| Compound | Symmetry | Method | Result |
|---|---|---|---|
| orthorhombic strontium magnesium germanide Sr3MgGe2 | Ibam, No. 72 | r2SCAN | convex hull distance ΔE_hull 70 meV/atom; cohesive energy 3.05 eV atom⁻¹; theoretical density 3.81 g/cc |
| Pr4B4O11F2 | C2/c | r2SCAN | elastic tensor component C44 73.2 GPa; elastic tensor component C55 63.8 GPa; elastic tensor component C66 68.9 GPa; elastic tensor component C15 -14.4 GPa; elastic tensor component C25 -5.0 GPa; elastic tensor component C35 -5.0 GPa |
| Mo2Ir5Pt | Amm2 | r2SCAN | N(EF) with SOC 0.71 per eV per atom |
| orthorhombic intermetallic V2CoNi6 | Fmmm, No. 69 | r2SCAN | DOS at EF 0.75 per eV per atom |
| cubic Y4ON3 | Pm-3m, No. 221 | r2SCAN | E_form -2.30 eV atom⁻¹ |
| Sr2Ca2Co3FeO12 | Pm | HSE06 | computed energy band gap 0.00 eV |
| Zr2Rh | Cmcm | r2SCAN | Vzz at the Rh nucleus 3.74 ×10²¹ V/m²; electric field gradient asymmetry η at the rhodium nucleus 0.99 |
| orthorhombic strontium gold silicide Sr2Au5Si3 | Ibam, No. 72 | r2SCAN | bare plasma frequency ωpl 3.25 eV; root mean square (RMS) electron velocity on the Fermi surface 5.03 ×10⁵ m/s; electrical resistivity times electron MFP 25.6 ×10⁻¹⁶ Ω m²; minimum plasma frequency 3.10 eV; ħω_p (max) 3.50 eV; best-axis ρλ 21.3 ×10⁻¹⁶ Ω m² |